Crystal	Space group	Case	Method	Work function φ [eV]
W3Mo2	C2/m	(110) slab, t_film = 4.2 Å	PBE+rVV10L	4.36
TiMoSi4	P2/c	(001) slab, t_film = 8.9 Å	r2SCAN	4.84
TaSi2C2Sn	P3m1	(11-20) surface, 4.7 Å film	PBE	4.60
NbPS	Immm	(001) slab, t_film = 6.0 Å	r2SCAN	5.24